Task: estimate the HSE06+BSE result for AlNbO4 [Cmmm] (+3% uniaxial strain along [100]).
Answer: binding energy of the first direct exciton 0.546 eV

Task: estimate the HSE06+BSE result for Al₂PAsO₈ [No. 65].
Answer: binding energy of the first direct exciton 0.487 eV and refractive index n at 589 nm with electron-hole interaction 1.855